DFT results

compound & space group & case & method & remark & result \\
\hline
Ru$_{4}$CoIr$_{7}$ & C2 & - & DFT-r2SCAN & - & average DOS within approximately ±0.4 eV of the Fermi level 0.939 states/eV per atom; mixing enthalpy with respect to Immm RuCo$_{2}$ and Immm RuIr$_{2}$ 1.769 meV per atom \\
Sc$_{3}$Pd$_{4}$Ag & R$\bar{3}$m & Ni replacing Pd (next to 3 Ag, 6 Pd and 5 Sc), substituted fraction x = 1/16 & r²SCAN+rVV10 & - & average DOS within approximately ±0.4 eV of the Fermi level 0.562 states/eV per atom \\
LaPd$_{4}$Ga & Cmmm & - & DFT-HSE06 & - & average DOS within approximately ±0.4 eV of the Fermi level 0.280 states/eV per atom; Hill shear modulus 42.93 GPa; VRH Young's modulus 115.7 GPa; ν$_{VRH}$ 0.347 \\
Y$_{4}$CNS$_{2}$ & P2/m & - & DFT-r2SCAN & - & average DOS within approximately ±0.4 eV of the Fermi level 0.227 states/eV per atom \\
alpha-SnO & P4/nmm & Ag substituting for Sn, 1 in 16 & DFT (LDA) & - & average DOS within approximately ±0.4 eV of the Fermi level 0.105 states/eV per atom \\
MgSc$_{2}$Pd$_{3}$ & P4/mmm & - & OFR2 & - & average DOS within approximately ±0.4 eV of the Fermi level 0.541 states/eV per atom \\
Ti$_{6}$Cr$_{2}$C$_{3}$N$_{5}$ & P1 & neutral C monovacancy (site 1 of 3), cell size N$_{atoms}$ = 32 & DFT-r2SCAN & - & average DOS within approximately ±0.4 eV of the Fermi level 0.311 states/eV per atom; degree of spin polarisation around E$_{F}$ -9.18 %; net spin magnetic moment per cell 8.966 μB; maximum spin magnetic moment on a single atom 2.465 μB \\
Co7Pd2Ni5 & P3m1 & Al substituting for Co (site 6 of 7), 14.3% Al & DFT-HSE06 & doubtful: the run may have ended in a false, metastable or unconverged electronic or spin state & average DOS within approximately ±0.4 eV of the Fermi level 0.313 states/eV per atom; degree of spin polarisation around E$_{F}$ -24.37 %; net spin magnetic moment per cell 16.14 μB; maximum spin magnetic moment on a single atom 2.161 μB \\
Ti$_{3}$AlC$_{2}$ MAX phase & - & - & HSE12 & - & average DOS within approximately ±0.4 eV of the Fermi level 0.214 states/eV per atom \\
rock-salt NbC & Fm$\bar{3}$m & - & PBEsol+SOC & - & average DOS within approximately ±0.4 eV of the Fermi level 0.365 states/eV per atom \\
Zr3V2C5 & R-3m & - & rMS-RPBEl & doubtful: the cell's symmetry or starting geometry may have kept it from a lower structure & average DOS within approximately ±0.4 eV of the Fermi level 0.360 states/eV per atom \\
Ca$_{4}$MgIn$_{3}$ & R$\bar{3}$m & - & r²SCAN+SOC & - & average DOS within approximately ±0.4 eV of the Fermi level 0.462 states/eV per atom \\